Calculations on a slab cut parallel to the (111) plane of K2TcCl6 (approximately 11 Å thick, with Rb on the outermost K sites) with DFT-HSE06 yield a density of states within about 0.2 eV of the Fermi level of 0.710 states/eV per atom.
With r2SCAN+rVV10, we obtain for FeCoNi4(110) (Pmm2) (film 4.0 angstroms in thickness) a density of states within about 0.2 eV of the Fermi level of 0.893 states/eV per atom and a largest spin moment on one atom of 3.236 μB.
Calculations on ScZrSnC (P63mc) with DFT-HSE06 yield a density of states within about 0.2 eV of the Fermi level of 0.218 states/eV per atom.
Calculations on Ti2NbSn(110) (Ama2) (film 6.4 angstroms in thickness) with DFT-PBEsol yield a density of states within about 0.2 eV of the Fermi level of 1.282 states/eV per atom.
Calculations on SnTe2(10-11) (P-3m1) (film 9.3 angstroms in thickness) with DFT-PBEsol yield a density of states within about 0.2 eV of the Fermi level of 0.736 states/eV per atom.
With DFT-r2SCAN, we obtain for a (10-10) film of Hf2Ni4ZnIn (about 7 Å thick, with Co for the outermost Ni) a density of states within about 0.2 eV of the Fermi level of 0.666 states/eV per atom.
With DFT-PBEsol, we obtain for WTaAs3(100) (C2/m) (film 16.6 angstroms in thickness) a density of states within about 0.2 eV of the Fermi level of 0.516 states/eV per atom.
Calculations on the (001) surface of Zr2Ni7 (C2/m) (17.9 Å film) with DFT-PBEsol yield a density of states within about 0.2 eV of the Fermi level of 1.003 states/eV per atom.
Calculations on HfNb2Te6 (C2/m) with r2SCAN+rVV10 yield a density of states within about 0.2 eV of the Fermi level of 0.508 states/eV per atom.
Calculations on CoPtCu2 (I4/mmm) with PBEsol+SOC yield a density of states within about 0.2 eV of the Fermi level of 1.423 states/eV per atom, a largest spin moment on one atom of 1.727 μB and a largest orbital moment on one atom, in size of 0.079 μB.
Calculations on SrSc4Zn5 (P4/mmm) with vdW-DF3-opt1 yield a density of states within about 0.2 eV of the Fermi level of 0.848 states/eV per atom.
Calculations on Ni3Sn2(10-11) (R-3m) (film 17.6 angstroms in thickness) with DFT (LDA) yield a density of states within about 0.2 eV of the Fermi level of 0.684 states/eV per atom.